First-principles data

| compound | system | functional | remark | result |
|---|---|---|---|---|
| amorphous In-Zn oxide (In:Zn = 1:1) | O atom (neighbours Zn at 1.93 Å (which has 4 O), Zn at 1.95 Å (4 O), Zn at 2.17 Å (4 O), In at 2.20 Å (5 O); 2.61 Å from the defect) at an O vacancy (charge +2; the missing O was bonded to 1 In and 3 Zn; nearest metals In at 1.9 Å, Zn at 2.2 Å, Zn at 2.6 Å, Zn at 3.0 Å and Zn at 3.3 Å), 1 eV broadening, energy scale calibrated to ZnO's measured peak | LAK with a full core hole on r²SCAN geometries | such values missed their lab check; a learned potential made the glass; includes a lasting rearrangement of the glass | O K-edge onset energy (σ = 0.25 Mb) 531.53 eV; centre of gravity of the oxygen K-edge X-ray absorption spectrum over 528–548 eV 538.44 eV; position of the 1st of 4 absorption peaks at the O K edge 534.8 eV; hν at the 2nd of 4 O K-edge absorption maxima 537.2 eV; hν at O K-edge XAS peak 3 of 4 543.3 eV; photon energy of the 4th of 4 absorption maxima at the oxygen K edge 546.4 eV |
| a-GaZnO (Ga:Zn = 5:1) | O atom (neighbours Ga at 1.89 Å (which has 4 O), Ga at 1.93 Å (4 O), Ga at 1.94 Å (4 O); 2.22 Å from the defect) at an O vacancy (charge +2; the missing O was bonded to 3 Ga; nearest metals Ga at 2.2 Å, Ga at 2.3 Å, Ga at 2.4 Å, Ga at 2.9 Å and Ga at 3.3 Å), spectrum broadened by 1 eV, photon energies calibrated using the experimental ZnO peak | r²SCAN with a full core hole | such values missed their lab check; a learned potential made the glass | O K-edge onset energy (σ = 0.25 Mb) 532.93 eV; centre of gravity of the oxygen K-edge X-ray absorption spectrum over 528–548 eV 538.36 eV; position of the 1st of 3 absorption peaks at the O K edge 534.3 eV; hν at the 2nd of 3 O K-edge absorption maxima 537.6 eV; hν at O K-edge XAS peak 3 of 3 544.1 eV |
| a-InZnO (In:Zn = 2:1) | O atom (neighbours In at 2.09 Å (which has 4 O), In at 2.15 Å (6 O), In at 2.16 Å (3 O); 2.3 Å from the defect) at an O vacancy (charge 0; the missing O was bonded to 2 In and 2 Zn; nearest metals In at 1.7 Å, Zn at 2.2 Å, In at 2.4 Å, Zn at 2.6 Å and Zn at 3.3 Å), spectrum broadened by 1 eV, photon energies calibrated using the experimental ZnO peak | r²SCAN with half a core hole | such values missed their lab check; a learned potential made the glass | O K-edge onset energy (σ = 0.25 Mb) 530.30 eV; centre of gravity of the oxygen K-edge X-ray absorption spectrum over 528–548 eV 537.93 eV; position of the 1st of 3 absorption peaks at the O K edge 533.0 eV; hν at the 2nd of 3 O K-edge absorption maxima 536.7 eV; hν at O K-edge XAS peak 3 of 3 540.6 eV |
| amorphous InGaZnO4 with a low mass density of 5.53 g cm⁻³ | O atom (neighbours Ga at 1.83 Å (which has 4 O), In at 2.09 Å (5 O), In at 2.19 Å (5 O)), no defects, quench #5, broadening = 1 eV, energy calibrated to expt. ZnO peak | LAK with a full core hole on r²SCAN geometries | such values missed their lab check; a learned potential made the glass | O K-edge onset energy (σ = 0.25 Mb) 531.66 eV; centre of gravity of the oxygen K-edge X-ray absorption spectrum over 528–548 eV 538.40 eV; position of the 1st of 3 absorption peaks at the O K edge 533.4 eV; hν at the 2nd of 3 O K-edge absorption maxima 537.2 eV; hν at O K-edge XAS peak 3 of 3 545.2 eV |